ferric antimonate (space group No. 65), +2.4% uniaxial deformation along [010]; LDA+U; largest spin moment on one atom 3.858 μB
Ti4Al2CN (space group P-3m1); r²SCAN (remark: doubtful: it includes the strain energy of another functional's geometry); formation energy -1.1 eV per atom
BiLiS$_2$ (space group No. 38); vdW-DF-C09; volume 22 Å³ per atom
Cu2TlSe2 (space group I4/mmm); LDA; density of states within about 0.2 eV of the Fermi level 0.431 states/eV per atom
CrTiNa$_4$O$_6$ (space group No. 15); PBE+U; formation energy -2.4 eV per atom
PbSiC$_2$ (space group No. 156); GGA-PBE; calculated band gap 0.2 eV
ZnCdSe$_2$ (space group No. 156); GGA-PBEsol; elastic constant C33 106.6 GPa; elastic constant C44 17.07 GPa
In$_2$AlN$_3$ (space group No. 164); GW (G0W0@PBE); calculated smallest direct gap 1.622 eV